formula; space group; expt.; method; remark; energy of formation [eV/atom]
Sc6TeO4; C2/m, monoclinic; -; MACE-MPA-0 (machine-learned potential); -; -2.2
AlAgF6; R-3; -; WC; doubtful: a missing or small moment may come from starting with too little spin, or none; -2.1
rubidium strontium cadmium phosphide (Rb2SrCdP2); P-4m2, tetragonal; -; PBEsol; -; -0.5
LaPt; P63/mmc; LaPt (Cmcm): formation enthalpy -199 kJ/mol (298 K, high temperature calorimetry); HSE06; -; -1.3